First-principles data

Calculations on the band of the O-H stretch of hydrogen-bonded OH bonded to Hf and Si (one mode per cell) at the reacting site after the step O-Hf(C5H5)(OH)2* + H2O → O-Hf(OH)3* + CpH (earlier: HfCp(NMe2)3 binds at O-H and loses NMe2 as HNMe2, then H2O replaces the grafted group's NMe2 with OH, releasing HNMe2 (twice)) on α-cristobalite SiO2(101) slab bearing 4.9 single silanols (≡Si-OH) per square nanometer of surface (supercell cross-section 1.6 nm²) with r2SCAN+rVV10 (remark: such values missed their lab check in r2SCAN+rVV10; the product may have lower forms) yield a harmonic wavenumber of 3444 cm-1 and a harmonic wavenumber with D in place of H of 2508 cm-1.